Computed values

Within r2SCAN+rVV10, P2/c ScTaO4(110) on top of F-43m SiC(110) is found to have a work of separation of 2.01 J/m², a shortest distance across of 1.70 Å and an interface dipole of -1.16 eV. P63mc BeO(10-10) on top of Fm-3m LiI(100) was studied in r2SCAN+rVV10, where its work of separation equals 0.653 J/m², its shortest distance across equals 2.05 Å and its interface dipole equals -0.470 eV. Within r2SCAN+rVV10, Pm-3m CoGa(111) on P63/mmc BN(0001) (remark: this method failed a lab check: work of separation) is found to have a work of separation of 0.587 J/m². Within r2SCAN+rVV10, I4/mmm In(001) on top of P-3m1 SrMg2As2(10-11), coincidence cell 4 (remark: this method failed a lab check: work of separation) is found to have a work of separation of 0.691 J/m². I-42m Cu2CdSiTe4(110) on top of P63/mmc WSe2(0001) was studied in r2SCAN+rVV10, where its work of separation equals 0.209 J/m², its shortest distance across equals 2.47 Å and its interface dipole equals 0.549 eV. Within r2SCAN+rVV10, the Ti-terminated PbTiO3(100)–Re(0001) interface (remark: this method failed a lab check: a work of adhesion's change between two substrates) is found to have a work of separation of 1.92 J/m², a work of adhesion (at most twice the metal's surface energy) of 1.92 J/m² and a contact angle of 114 degrees. Pnma SrHfO3(010) on top of P-4m2 AlInAs2(001) [zincblende (100)] was studied in r2SCAN+rVV10, where its work of separation equals 1.24 J/m², its shortest distance across equals 2.12 Å and its interface dipole equals -0.453 eV. Within r2SCAN+rVV10, Fm-3m NaBr(100) on top of F-43m NbRuSb(110) is found to have a work of separation of 0.532 J/m², a shortest distance across of 2.84 Å and an interface dipole of -1.76 eV. Within r2SCAN+rVV10, Fm-3m Cu(111) on top of Pnma Ni2Ge(101), coincidence cell 3 is found to have a work of separation of 3.05 J/m², a shortest distance across of 2.32 Å and a contact potential of 0.0858 eV. Within r2SCAN+rVV10, Fm-3m ZrO2(110) on top of P-1 In4Sn3O12(001), coincidence cell 2 is found to have a work of separation of 1.87 J/m², a shortest distance across of 2.04 Å and an interface dipole of -0.726 eV. Within r2SCAN+rVV10, Cmc21 Si2N2O(110) on top of 4H SiC(11-20) is found to have a work of separation of 3.14 J/m², a shortest distance across of 1.77 Å and an interface dipole of -0.542 eV. Within r2SCAN+rVV10, Fm-3m YN(100) on top of Fm-3m TbN(100) is found to have a work of separation of 2.68 J/m², a shortest distance across of 2.44 Å and an interface dipole of -0.0171 eV. R-3m Bi2Se3(0001) on top of P63mc InN(0001)A was studied in r2SCAN+rVV10, where its work of separation equals 0.952 J/m², its shortest distance across equals 1.86 Å and its interface dipole equals 0.874 eV. R-3m Sr3P2O8(0001) on top of Pnma SnSe(100) was studied in r2SCAN+rVV10, where its work of separation equals 0.464 J/m², its shortest distance across equals 3.06 Å and its interface dipole equals -1.05 eV. P63mc BeO(10-10) on top of P-3m1 SrMg2Sb2(10-11), coincidence cell 2 was studied in r2SCAN+rVV10, where its work of separation equals 0.494 J/m², its shortest distance across equals 2.18 Å and its interface dipole equals -0.428 eV. Within r2SCAN+rVV10, Fm-3m SrF2(110) on Fm-3m CsF(110), fit 3 is found to have a work of separation of 0.930 J/m², a shortest distance across of 2.36 Å and an interface dipole of 0.183 eV. the N-terminated MoN(11−20)–W(110) interface was studied in r2SCAN+rVV10, where its work of separation equals 3.75 J/m², its work of adhesion (at most twice the metal's surface energy) equals 3.75 J/m², its contact angle equals 92.3 degrees and its spacing equals 1.21 Å. P42/nmc HfO2(001) on top of P-1 HfZrO4(001) [baddeleyite (001)] was studied in r2SCAN+rVV10, where its work of separation equals 3.66 J/m², its shortest distance across equals 2.13 Å and its interface dipole equals 0.0401 eV. Fm-3m NaI(110) on top of Pa-3 MgSe2(100), coincidence cell 2 was studied in r2SCAN+rVV10, where its work of separation equals 0.381 J/m², its shortest distance across equals 2.81 Å and its interface dipole equals -0.626 eV. Fm-3m Cu(111) on top of P63/mmc Re(0001) was studied in r2SCAN+rVV10, where its work of separation equals 3.93 J/m², its shortest distance across equals 2.51 Å and its contact potential equals -0.00898 eV. Within r2SCAN+rVV10, Fm-3m LiBr(100) on top of Ibam SiS2(010), coincidence cell 2 is found to have a work of separation of 0.285 J/m², a shortest distance across of 2.75 Å and an interface dipole of 0.611 eV. P42/mnm MgF2(100) on top of P42/nmc HfO2(100), coincidence cell 2 was studied in r2SCAN+rVV10, where its work of separation equals 1.01 J/m², its shortest distance across equals 1.92 Å and its interface dipole equals 0.983 eV. Within r2SCAN+rVV10, I41/amd Sn(101) on Pm-3m TbHg(110) is found to have a work of separation of 1.85 J/m², a shortest distance across of 2.83 Å and a contact potential of 0.633 eV. Fm-3m TaC(100) on top of Cmcm TiSi2(001), coincidence cell 2 was studied in r2SCAN+rVV10, where its work of separation equals 1.81 J/m², its shortest distance across equals 1.89 Å and its contact potential equals -0.970 eV.